DFT results

* α-cristobalite SiO$_2$(101) with a surface fluorine density of 4.9 nm⁻², etch step (*O)3SiF + HF(g) + NH3(g) → (*O)2SiF2 + *OH + NH3(g) (HF breaking the Si-O back bond, with NH3 as the proton's relay), 1.63 nm² surface cell: r²SCAN+rVV10 (remark: the saddle covers only a later part of the step; so low a frequency is only rough) TS imaginary frequency (lower bound) 124 cm-1